When Tl2HgSnBr4 (C2/m) is calculated with r²SCAN+rVV10, the ΔH_f is -0.76 eV per atom.

We ran r2SCAN on Ba4Pd2Au (I-42d) and found that its intraband plasma frequency is 2.42 eV, its square root of the mean-square Fermi velocity is 3.72 ×10⁵ m/s and its bulk resistivity × electron mean free path is 33.5 ×10⁻¹⁶ Ω m².

We ran r2SCAN on Ag6Se2S (C2/c) and found that its band gap pressure coefficient is -156 meV/GPa, its calculated V(dE_g/dV) is 3.39 eV, its calculated derivative of the smallest direct gap with respect to ln V is 3.39 eV and its bulk modulus is 21.7 GPa.

We ran r2SCAN on YPt6Ga (P4/mmm) and found that its absorption cross section per particle volume (C_abs/V) for a small sphere immersed in water, 400 to 700 nm is 10 μm²/μm³ and its absorption cross section per particle volume (C_abs/V) for a small sphere immersed in water, 700 to 1350 nm is 4.3 μm²/μm³.

When RbBiCuBr6 (P1) is calculated with r²SCAN+U+rVV10, the total magnetic moment per atom is 0.00 μB/atom.

We ran r2SCAN on YbFe6Ge6 (P6/mmm) and found that its DOS at the Fermi level is 0.26 per eV per atom.

When InVO2(SeO3)2 (Pm) is calculated with HSE06, the calculated band-gap energy is 3.19 eV.

We ran r2SCAN on Sr3ScRhO6 (R-3c) and found that its electron density-of-states effective mass is 14 m0, its conduction band effective density of states N_c at 300 K is 1.3e+21 per cm³, its energy separation between the two lowest conduction bands is 0.00 eV, its effective mass of a hole (m*_h) is 2.7 m0, its hole density-of-states effective mass is 2.9 m0 and its valence band effective density of states N_v at 300 K is 1.2e+20 per cm³.

We ran r²SCAN+rVV10 on C3H7NO7Zn (P2_12_12_1) and found that its EFG V_zz (N) is 8.83 ×10²¹ V/m², its asymmetry parameter η of the N EFG tensor is 0.13, its magnitude of e²qQ/h at the N site is 4.36 MHz, its maximum nitrogen nuclear quadrupole resonance (NQR) frequency is 3.42 MHz, its EFG V_zz (Zn) is -1.61 ×10²¹ V/m² and its asymmetry parameter η of the Zn EFG tensor is 0.96.

When InBr3 (indium tribromide) (C2/m) is calculated with r²SCAN+rVV10, the effective mass of electrons is 0.48 m0.

We ran r²SCAN+rVV10 on C32H22Cd2N6O14 (P-1) and found that its EFG V_zz (Cd) is -4.57 ×10²¹ V/m² and its asymmetry parameter η of the Cd EFG tensor is 0.73.

When Mg8AuGa2 (C2/m) is calculated with r2SCAN, the resistivity–mean free path product along the worst axis is 16.4 ×10⁻¹⁶ Ω m².